We ran r2SCAN+rVV10 on Sr5YSe6 [C2/m] and found that its imaginary part of the interband dielectric function at 3 eV is 0.09 and its imaginary part of the interband dielectric function at 5 eV is 5.3.